Computed values

| crystal | system | theory | remark | EA (adiabatic, anion made up of loosely associated fragments) [eV] | vertical detachment energy of the anion (weakly bound fragments) [eV] |
|---|---|---|---|---|---|
| gaseous GeMe3(O2CH) | name: (formato)trimethylgermane | CCSD(T)//ωB97X-D3(BJ) | not checked against measurements; the ion is at best metastable | -0.63 | 3.16 |